r2SCAN+rVV10 predicts that the (103) surface plane of NaAlAs$_4$ (sodium aluminum arsenide) in Pnma has a surface energy of 0.79 J/m2.